DFT results

We ran r2SCAN on interstitial In (In(i)) diffusion in Nb2N (space group P-31m) and found that its net Bader charge of the In atom in the transition state is -0.38 e, its transition-state indium magnetic moment is 0 μ_B, its defect relaxation volume in the saddle-point configuration is 21.4 Å³, its nearest indium-niobium distance at the transition state is 2.39 angstrom and its nearest indium-nitrogen distance at the transition state is 2.76 angstrom.

When the Si–O complex (Si(In)–O(P)) in InP (charge 0) is calculated with r2SCAN, the net atomic charge from Bader analysis for one In atom 2.6 Å from the center of the defect is 1.00 e, the avg. Bader charge (2 In sites, 2.9 Å from defect center) is 0.66 e, the avg. Bader charge (3 P sites, 3.1 Å from defect center) is -1.05 e, the avg. Bader charge (4 P sites, 4.1 Å from defect center) is -0.81 e, the avg. Bader charge (2 In sites, 4.2 Å from defect center) is 0.82 e and the net atomic charge from Bader analysis for one In atom 4.3 Å from the center of the defect is 0.82 e.